{"formula": "Al₂As₃Ga", "sg": "I-4m2", "case": "(1 0 0) surface, thickness t = 8.0 Å", "xc": "DFT (PBEsol)", "specific surface energy [J/m2]": 0.77}
{"formula": "InBP2", "sg": "R3m", "case": "(11-20) surface, 5.5 Å film", "xc": "DFT (PBE)", "remark": "doubtful: the gap is so narrow that the bands may be crossed or inverted", "theoretical minimum direct band gap [eV]": 0.327}
{"formula": "zinc-blende Si₀.₅Ge₀.₅", "case": "(1 1 0) surface, H-terminated 9.8 Å slab", "xc": "DFT (PBEsol)", "ionization energy [eV]": 4.49}
{"formula": "tetragonal Pt₂Si", "case": "(1 0 1) surface, thickness t = 9.9 Å", "xc": "DFT (PBEsol)", "E_vac − EF [eV]": 5.06, "observed": "Pt2Si (I4/mmm): work function 5.6 eV"}
{"formula": "NaNbO₃", "sg": "R3c", "case": "(11-20) surface, thickness t = 8.2 Å", "xc": "MACE-MPA-0 (machine-learned potential)", "specific surface energy [J/m2]": 0.83}
{"formula": "zinc-blende CdSe", "sg": "F-43m", "case": "(1 1 0) surface, thickness t = 8.8 Å", "xc": "DFT (PBE)", "EA [eV]": 4.39, "observed": "CdSe (P63mc): electron affinity 4.95 eV (approximate value)"}
{"formula": "PbS₂Ta", "sg": "P6₃/mmc", "xc": "DFT (PBE)", "formation energy per atom [eV atom⁻¹]": -0.88}
{"formula": "GaP", "case": "(1 1 0) surface, thickness t = 3.8 Å", "xc": "WC", "specific surface energy [J/m2]": 0.69, "observed": "surface energy 0.94 J/m² ((110) face, fracture energy, fracture experiments)"}
{"formula": "ordered SnS₁.₅Se₀.₅", "sg": "P3m1", "case": "P(S) (site 3 of 3), on 1 of 12 sublattice sites", "xc": "DFT-LDA", "remark": "doubtful", "net magnetic moment of the simulation cell (spin only) [μ_B]": 0.446, "largest on-site spin moment [μ_B]": 0.038}
{"formula": "Li2CaSiO4", "sg": "I-42m", "case": "neutral Ca-on-Li antisite, 32-atom cell, from the pure elements", "xc": "DFT (PBEsol)", "defect formation enthalpy ΔHf [eV]": 3.17}
{"formula": "CaSb₂Zn₂", "sg": "P-3m1", "case": "Te(Sb), on 1 of 12 sublattice sites", "xc": "MACE-MPA-0 (machine-learned potential)", "energy of substitution [eV]": -0.52}
{"formula": "Al₂LaO₆Y", "sg": "R32", "case": "V(Al)⁰, 40-atom host supercell", "xc": "DFT (PBE)", "net magnetic moment of the simulation cell (spin only) [μ_B]": 2.997, "largest on-site spin moment [μ_B]": 0.460}